Calculated properties

Crystal	Symmetry	Case	Functional	Result
BiSbTeSe2	R3m	-	r2SCAN+rVV10 and r2SCAN	C11 84.7 GPa; C12 23.0 GPa; C13 19.5 GPa; C33 35.7 GPa; C44 17.9 GPa; C14 -9.3 GPa
copper titanate (CuTiO3)	P-1	-	r2SCAN	formation energy -2.3 eV per atom
Sc6MoO12	R-3	-	r2SCAN	formation energy -3.5 eV per atom
Zn2GeS4	I-42m	for T = 600 K	r2SCAN	Λ_median of heat-carrying phonons 71 nm; median group speed of heat-conducting phonon modes 2.7 km/s; median relaxation time of heat-carrying phonons 22 ps